Computed values

Formula & Symmetry & Functional & Theoretical density [g/cm³] & Cohesive energy per atom [eV per atom] \\
\hline
Mg3Si8O19 & C2/c & r2SCAN meta-GGA & 2.77 & 6.22 \\